tetragonal GeO2, (100)-oriented surface, 11.0 Å thick by TPSS (remark: doubtful: it includes the strain energy of another functional's geometry) => surface energy γ 0.9 J m⁻²